Q: What does r2SCAN give for Al5V2Zr (I4/mmm)?
A: The absolute value of the nuclear quadrupole coupling constant of vanadium is 2.00 MHz and the highest-frequency V NQR line is 0.428 MHz.

Q: What does r2SCAN give for Ga2La4Zn (R-3m)?
A: The absolute value of the nuclear quadrupole coupling constant of gallium is 0.635 MHz and the highest-frequency Ga NQR line is 0.318 MHz.

Q: What does r2SCAN give for Cu2InVSe4 (Ama2)?
A: The absolute value of the nuclear quadrupole coupling constant of vanadium is 1.45 MHz and the highest-frequency V NQR line is 0.285 MHz.

Task: estimate the r2SCAN result for GaGePd6 (P4/mmm).
Answer: absolute value of the nuclear quadrupole coupling constant of germanium 0.547 MHz and highest-frequency Ge NQR line 0.091 MHz

Q: What does r2SCAN give for FeGe2MnSc2 (Ibam)?
A: The absolute value of the nuclear quadrupole coupling constant of germanium is 9.59 MHz and the highest-frequency Ge NQR line is 1.59 MHz.

Task: estimate the r2SCAN result for CrGaMn4 (C2/m).
Answer: absolute value of the nuclear quadrupole coupling constant of gallium 12.8 MHz and highest-frequency Ga NQR line 6.48 MHz

Task: estimate the r2SCAN+rVV10 result for C18H18FNO (P-1).
Answer: absolute value of the nuclear quadrupole coupling constant of nitrogen 5.05 MHz, highest-frequency N NQR line 3.96 MHz, Vzz at the F nucleus 27.4 ×10²¹ V/m² and EFG asymmetry parameter η at the F site 0.13

Task: estimate the r2SCAN+rVV10 result for Cl4InK2Na (P2/m).
Answer: absolute value of the nuclear quadrupole coupling constant of indium 26.1 MHz and highest-frequency In NQR line 4.30 MHz

Task: estimate the r2SCAN result for GaInPt5 (P4/mmm).
Answer: absolute value of the nuclear quadrupole coupling constant of gallium 2.42 MHz and highest-frequency Ga NQR line 1.21 MHz

Task: estimate the r2SCAN result for CaF8LaNa2 (Pmmm).
Answer: absolute value of the nuclear quadrupole coupling constant of calcium 1.20 MHz, highest-frequency Ca NQR line 0.255 MHz, Vzz at the La nucleus 7.65 ×10²¹ V/m², EFG asymmetry parameter η at the La site 0.05, absolute value of the nuclear quadrupole coupling constant of lanthanum 38.1 MHz and highest-frequency La NQR line 8.17 MHz

Q: What does r2SCAN+U+rVV10 give for Cl6Cs2RbTi (C2/m)?
A: The absolute value of the nuclear quadrupole coupling constant of rubidium is 1.61 MHz, the highest-frequency Rb NQR line is 0.826 MHz, the Vzz at the Ti nucleus is 8.71 ×10²¹ V/m², the EFG asymmetry parameter η at the Ti site is 0.17, the absolute value of the nuclear quadrupole coupling constant of titanium is 52.0 MHz and the highest-frequency Ti NQR line is 11.1 MHz.

Q: What does r2SCAN+U give for CuF5Ga (Immm)?
A: The absolute value of the nuclear quadrupole coupling constant of gallium is 11.2 MHz and the highest-frequency Ga NQR line is 6.06 MHz.

Task: estimate the r2SCAN result for Ba2H6Mg (P-3m1).
Answer: absolute value of the nuclear quadrupole coupling constant of magnesium 3.80 MHz, highest-frequency Mg NQR line 1.14 MHz, Vzz at the H nucleus 0.26 ×10²¹ V/m², EFG asymmetry parameter η at the H site 0.25, absolute value of the nuclear quadrupole coupling constant of hydrogen 0.018 MHz and highest-frequency H NQR line 0.015 MHz

Q: What does r2SCAN give for BiMg2Pd8 (C2/m)?
A: The absolute value of the nuclear quadrupole coupling constant of bismuth is 215 MHz and the highest-frequency Bi NQR line is 35.8 MHz.

Task: estimate the r2SCAN+rVV10 result for La2NTe (Cccm).
Answer: absolute value of the nuclear quadrupole coupling constant of nitrogen 0.523 MHz, highest-frequency N NQR line 0.462 MHz, Vzz at the Te nucleus 3.77 ×10²¹ V/m² and EFG asymmetry parameter η at the Te site 0.54

Task: estimate the r2SCAN result for ScRuRh2B (P4/mmm).
Answer: absolute value of the nuclear quadrupole coupling constant of boron 0.174 MHz and highest-frequency B NQR line 0.087 MHz